* tetragonal ZrGe₅Ta₂C₂ (space group I4/mmm, #139): r2SCAN+SOC (remark: doubtful: the cell and its end members may not have kept one structure) excess enthalpy over a mechanical mixture of Pm3̄m Zr₃TaC and Pm3̄m Ge₃TaC -148.0 meV per atom